* Bi2MnInO6 [P1]: r²SCAN+U and HSE06 (remark: signs depend on the cell's orientation) piezoelectric strain coefficient (d21) 10.9 pC/N, piezoelectric strain coefficient (d22) 13.1 pC/N, piezoelectric strain coefficient (d23) -13.8 pC/N, piezoelectric strain coefficient (d24) 3.2 pC/N, piezoelectric strain coefficient (d25) 3.0 pC/N, piezoelectric strain coefficient (d26) -11.8 pC/N
* BaGa₂Se₄ [Cccm, no. 66], evaluated at temperature T = 300 K: r²SCAN+rVV10 cubic forces at classical thermal displacements percent of harmonic 19, four phonon percent of heat carrying phonons scattering 8, tunnelling percent of conductivity 4
* Bi2S3 [R-3m]: HSE06 + spin-orbit coupling undoped conductivity over relaxation time (300 K) 7.5e-06 ×10¹⁸ per Ω m s, undoped conductivity over relaxation time (600 K) 0.011 ×10¹⁸ per Ω m s, undoped conductivity over relaxation time (900 K) 0.17 ×10¹⁸ per Ω m s
* Ba₂Cu₂ThS₅ [C2/m, no. 12]: HSE06 + spin-orbit coupling undoped conductivity over relaxation time (best conducting, 900 K) 0.00025 ×10¹⁸ per Ω m s, undoped conductivity over relaxation time (second, 900 K) 0.00016 ×10¹⁸ per Ω m s, undoped conductivity over relaxation time (third, 900 K) 6.2e-05 ×10¹⁸ per Ω m s
* BaMgO₂ [Cmcm, no. 63]: DFT-r2SCAN rms displacement along one axis at 0 K (Ba) 0.037 Å, rms displacement along one axis at 0 K (Mg) 0.048 Å, rms displacement along one axis at 0 K (O) 0.062 Å
* FeOSe [P21/c]: DFT-r2SCAN (remark: without LO-TO splitting) highest zone-center phonon frequency 398 cm-1
* Sm₃Si₆N₁₁ [P4bm, no. 100]: DFT-r2SCAN mean on site force constant (Sm) 195 N/m, mean on site force constant (Si) 583 N/m, mean on site force constant (N) 376 N/m
* KBPO₄F [Cc, no. 9], evaluated at temperature T = 300 K: DFT-r2SCAN median free path (heat carriers) 3.7 nm, median speed (heat carriers) 2.7 km/s, median lifetime (heat carriers) 1.6 ps
* Ba₅Au₂O₈ [I4/mmm, no. 139], holes: r²SCAN + spin-orbit coupling Seebeck coefficient at 900 K (doping 1e+18 per cm³) 777 μV/K, Seebeck coefficient at 900 K (doping 1e+19 per cm³) 579 μV/K, Seebeck coefficient at 900 K (doping 1e+20 per cm³) 381 μV/K, Seebeck coefficient at 900 K (doping 1e+21 per cm³) 191 μV/K
* AgPb₂Br₅ [C2/c, no. 15]: r²SCAN+rVV10 nearest neighbours (Ag–Br) 2.80 Å, nearest neighbours (Pb–Br) 2.96 Å
* BaCa2Ti2H14 [I4/mmm], at 300 K: DFT-r2SCAN frequency below which heat is carried in 100 nm grains (50%) 80 cm-1, frequency below which heat is carried in 100 nm grains (90%) 200 cm-1
* Sr3CaSe4 [Cmmm], holes: r²SCAN + spin-orbit coupling highest power factor over relaxation time (300 K) 6.2 ×10¹⁰ W/(m K² s), highest power factor over relaxation time (600 K) 17 ×10¹⁰ W/(m K² s), highest power factor over relaxation time (900 K) 32 ×10¹⁰ W/(m K² s)